DFT results

compound & space group & case & method & remark & result \\
\hline
NiAg3 & P4/mmm & -0.5% uniaxial deformation along [110] & MACE-MPA-0 (machine-learned potential) & - & lowest optical phonon at the zone centre (negative if imaginary) 77.61 cm⁻¹ \\
Ge5Si7 & Cm & - & RPBE & doubtful & mean electron effective mass 0.31 electron masses \\
YSc5N6 & Pmmm & - & LDA & doubtful: it includes the strain energy of another functional's geometry & formation energy -2.48 eV per atom \\
InGaSe2 & R3m & +1.5% uniaxial deformation along [1-100] & PET-OMAD-S+D3(BJ) (machine-learned potential) & without LO-TO splitting & highest zone-center phonon frequency 266 cm⁻¹ \\
Ag6TeSe5 & P3m1 & - & MACE-MPA-0 (machine-learned potential) & - & volume 27.0 Å³ per atom \\
Pb2HfRuO6 & P4mm & - & MACE-MPA-0 (machine-learned potential) & - & volume 13.8 Å³ per atom \\
HgGeTe2 & - & sheet, +2.4% biaxial strain in its plane & PBEsol & doubtful & ionization potential 5.10 eV \\
Zn2SnGeO6 & R3 & - & PBE & without LO-TO splitting & highest zone-center phonon frequency 663 cm⁻¹ \\